| compound | system | method | remark | result |
|---|---|---|---|---|
| surface reaction Mo(C6H6)2* → Mo(C6H6)* + C6H6* over Si-terminated tetragonal MoSi2(112) pre-covered by 6.1 Cl atoms per square nanometre | slab cell with a surface area of 1.65 nm² | harmonic transition-state theory on r2SCAN+rVV10//rev-vdW-DF2 | the same calculation in rev-vdW-DF2 missed its lab check on clean surfaces' barriers; the surface itself rearranges; includes a transfer of charge that depends on the cell, and is probably overstated; the barrier may be too high, as the path starts above the reactants' lowest state; the layer rearranges into a higher form than its reference, and a lower one may exist; the search may have missed a lower arrangement of the layer; may include a further rebuilding of the surface; only an estimate, as no saddle converged; may be too fast, as any rise to the separated fragments isn't counted | log10 of the forward rate constant in s⁻¹ at 200 °C -13.2; log10 of the forward rate constant in s⁻¹ at 300 °C -8.7; log10 of the forward rate constant in s⁻¹ at 400 °C -5.5 |
| the reaction cyclo[CH2CH2CHCHCH]* → CpH* + H* on Rh(100) | - | harmonic transition-state theory on optB88-vdW//rev-vdW-DF2 | the same calculation in rev-vdW-DF2 missed its lab check on barriers | log10 of the forward rate constant in s⁻¹ at 200 °C 10.2; log10 of the forward rate constant in s⁻¹ at 300 °C 10.6; log10 of the forward rate constant in s⁻¹ at 400 °C 10.9; lg(k_rev/s⁻¹) at 300 °C, site-normalised, unit coverages 5.8 |